Simulation summary

crystal, space group, case, functional, remark, result
cubic perovskite PbSnO3, Pm-3m, +2% uniaxial strain along [001], DFT (PBEsol), doubtful, harmonic average of the effective mass of holes over crystal directions 1.436 m_0
ordered ScIn0.5Ga0.5O3, R3, -1% (11-20) biaxial strain, HSE06+D3(BJ)-ATM, -, calculated band-gap energy 5.5 eV